Computed values

HSE06 hybrid DFT predicts that the (011) surface of wolframite-type GaTaO4 (P2/c) (ending in O over Ga, from the bulk band edges) has an E<sub>vac</sub> − E<sub>CBM</sub> of 2.9 eV.
HSE06 hybrid DFT gives a (110)-oriented AgCrHfS<sub>4</sub> surface (Imma) (outermost layer a half-occupied layer of Ag, subsurface S, from the bulk band edges) an E<sub>vac</sub> − E<sub>CBM</sub> of 4.3 eV.
HSE06 hybrid DFT predicts that the (021) surface of TlFe2Se2 (Cmcm) (ending in half a plane of Fe over Se, from the bulk band edges) has an E<sub>vac</sub> − E<sub>CBM</sub> of 3.3 eV.
HSE06 hybrid DFT predicts that a (10-1)-oriented Sr<sub>2</sub>Cu<sub>2</sub>ZrS<sub>5</sub> surface (C2/m) (outermost layer Cu, subsurface S, from the bulk band edges) has an E<sub>vac</sub> − E<sub>CBM</sub> of 4.3 eV.